Computed values

Compound  Space group  Functional  ωp,mid/ωp,max (principal values)  α_sol (flat surface) [%]  Light transmittance τv of a layer of thickness 10 nm under daylight illumination [%]  Plasmonic figure of merit −ε′/ε″ at 633 nm  R at 633 nm [%]  Polarization-dependent reflectance difference (633 nm) [points]
NdNi2Sb2  I4/mmm, No. 139  DFT-r2SCAN  0.87  46  31  0.02  52  4